W thermal ALD on W(110) with W(C6H6)2 as the precursor and N2O as the co-reactant, doses: 10 Pa for 2 s then 100 Pa for 10 s, with 5 s purges by a mean-field microkinetic model on optB88-vdW//rev-vdW-DF2 (worse than guessing on published processes) (remark: this model missed its lab check; the model has no sink for the precursor's carbon, so any that stays limits growth; saturation is unsure, as dense layers rebuild the surface; no growth of W, with solid W17O47 favoured; that may be false, as this functional puts deposition too far uphill; the lack of growth may be false, as a ligand can't leave in the model) -> net W growth per cycle (100 °C) 0.00 atoms/nm², net W growth per cycle (200 °C) 0.00 atoms/nm², net W growth per cycle (300 °C) 0.00 atoms/nm²